Calculated properties

At the PBEsol level, a Pt2 Ti1 Zn2(001) slab in No. 12 (t_film = 8.8 Å) shows a density of states within about 0.2 eV of the Fermi energy of 0.544 states/eV per atom. At the HSE06 level, the (001) surface of MgYGe in I4/mmm (15.1 Å film) shows a density of states within about 0.2 eV of the Fermi energy of 0.257 states/eV per atom. At the r²SCAN level, a Pt1 Ti4 Zn1(101) slab in No. 123 (t_film = 8.9 Å) shows a density of states within about 0.2 eV of the Fermi energy of 0.935 states/eV per atom. At the PBEsol level, Y6RuGa2 in P-62m shows a density of states within about 0.2 eV of the Fermi energy of 1.170 states/eV per atom, a VRH shear modulus G of 21.59 GPa, a Young's modulus (Voigt–Reuss–Hill average) of 58.28 GPa, a C11 of 86.67 GPa, a C12 of 49.08 GPa and a C13 of 56.16 GPa. At the r²SCAN level, a (001)-cut slab of Lu1 Sn2 (film thickness ~8 Å) shows a density of states within about 0.2 eV of the Fermi energy of 0.453 states/eV per atom. At the HSE06 level, ZrTi4Mn in C2/m shows a density of states within about 0.2 eV of the Fermi energy of 0.486 states/eV per atom. According to HSE06, a Ca2 In1 Pt2(010) slab in No. 15 (t_film = 11.3 Å) has a density of states within about 0.2 eV of the Fermi energy of 0.369 states/eV per atom. According to r2SCAN+SOC, Rh5 Sr1 Y4 in No. 123 (remark: doubtful) has a density of states within about 0.2 eV of the Fermi energy of 0.468 states/eV per atom. According to r²SCAN, Co5 Fe1 Zn2 in No. 139 has a density of states within about 0.2 eV of the Fermi energy of 0.528 states/eV per atom, an electron spin polarization in an energy window around EF of -43.84 % and a maximum spin magnetic moment on a single atom of 2.867 μ_B. At the HSE06 level, an Au2 Ca1 Cu1 In3 Y2(110) slab in No. 38 (t_film = 5.4 Å) (remark: doubtful) shows a density of states within about 0.2 eV of the Fermi energy of 0.572 states/eV per atom. At the PBEsol level, Z phase (NbCrN) shows a density of states within about 0.2 eV of the Fermi energy of 0.387 states/eV per atom. At the PBEsol level, a C1 Hf2 N1 Zr2(100) slab in No. 65 (t_film = 3.8 Å) shows a density of states within about 0.2 eV of the Fermi energy of 0.996 states/eV per atom. At the HSE06 level, Mg2 Rh2 Zn1 in No. 127 (remark: doubtful) shows a density of states within about 0.2 eV of the Fermi energy of 0.302 states/eV per atom. At the PBEsol level, a (010)-cut slab of Co1 Fe3 Mn1 (approximately 8 Å thick, indexed in the ordered unit cell, with Pt on the outermost Mn sites) shows a density of states within about 0.2 eV of the Fermi energy of 1.236 states/eV per atom, an electron spin polarization in an energy window around EF of 3.78 % and a maximum spin magnetic moment on a single atom of 2.673 μ_B. At the PBEsol level, a Mn1 Ni3(0001) slab in No. 194 (t_film = 8.1 Å) shows a density of states within about 0.2 eV of the Fermi energy of 1.425 states/eV per atom, an electron spin polarization in an energy window around EF of -22.50 % and a maximum spin magnetic moment on a single atom of 3.470 μ_B. At the LDA level, the (0001) surface of NbMo6 in R-3m (19.1 Å film) shows a density of states within about 0.2 eV of the Fermi energy of 0.714 states/eV per atom. At the r²SCAN level, Ca3 Ge2 In3 Rh1 in No. 189 shows a density of states within about 0.2 eV of the Fermi energy of 0.586 states/eV per atom. According to r²SCAN, a (11-20)-cut slab of La1 Si3 Ta1 (approximately 9 Å thick, indexed in the ordered unit cell, with Sn on the outermost Si sites) has a density of states within about 0.2 eV of the Fermi energy of 0.529 states/eV per atom. At the r²SCAN level, the (100) surface of NiBi in Cmcm (7.4 Å film) shows a density of states within about 0.2 eV of the Fermi energy of 0.749 states/eV per atom. According to LDA, a Co9 Nb2 Ta1(0001) slab in No. 166 (t_film = 18.5 Å) has a density of states within about 0.2 eV of the Fermi energy of 1.061 states/eV per atom, an electron spin polarization in an energy window around EF of -16.33 % and a maximum spin magnetic moment on a single atom of 0.924 μ_B. At the r²SCAN level, a Cu1 Ru1(11-20) slab in No. 187 (t_film = 3.9 Å) shows a density of states within about 0.2 eV of the Fermi energy of 1.504 states/eV per atom. At the AM05 level, a Ni2 Ti3(110) slab in No. 123 (t_film = 6.3 Å) (remark: doubtful) shows a density of states within about 0.2 eV of the Fermi energy of 1.397 states/eV per atom. According to AM05, Au1 C1 Zr3 in No. 63 has a density of states within about 0.2 eV of the Fermi energy of 0.605 states/eV per atom. At the HSEsol level, a Ca1 Co1 Ru1 Si2(100) slab in No. 119 (t_film = 10.0 Å) shows a density of states within about 0.2 eV of the Fermi energy of 0.373 states/eV per atom. According to HISS+SOC, a (101)-cut slab of Hf1 Pt2 (t_film ≈ 13 Å, surface ∥ parent {301}_tet, Pd replacing the outermost Pt) has a density of states within about 0.2 eV of the Fermi energy of 0.313 states/eV per atom. According to optB88-vdW, the (100) surface of SrAg3Ga in I4mm (4.7 Å film) has a density of states within about 0.2 eV of the Fermi energy of 0.526 states/eV per atom. According to HSE12s, a Cu3 Pt3 Ti2(10-10) slab in No. 155 (t_film = 6.1 Å) has a density of states within about 0.2 eV of the Fermi energy of 0.496 states/eV per atom. At the r²SCAN level, a Fe2 Ge1 O5(001) slab in No. 63 (t_film = 9.4 Å) shows a density of states within about 0.2 eV of the Fermi energy of 0.201 states/eV per atom, an electron spin polarization in an energy window around EF of -80.53 % and a maximum spin magnetic moment on a single atom of 3.957 μ_B. According to PBEsol, the (001) surface of Nb5Ru6Pt in Immm (6.3 Å film) has a density of states within about 0.2 eV of the Fermi energy of 1.075 states/eV per atom. At the r²SCAN level, a Co1 Ir2 Ru3(10-10) slab in No. 164 (t_film = 9.2 Å) shows a density of states within about 0.2 eV of the Fermi energy of 1.142 states/eV per atom, an electron spin polarization in an energy window around EF of -5.18 % and a maximum spin magnetic moment on a single atom of 1.991 μ_B. At the BEEF-vdW level, the (110) surface of Gd2AgZn in P4/mmm (5.1 Å film) shows a density of states within about 0.2 eV of the Fermi energy of 2.191 states/eV per atom, an electron spin polarization in an energy window around EF of -27.73 % and a maximum spin magnetic moment on a single atom of 6.830 μ_B. According to r2SCAN+SOC, a Ru1 Sn3 Sr1(100) slab in No. 107 (t_film = 9.6 Å) has a density of states within about 0.2 eV of the Fermi energy of 0.655 states/eV per atom.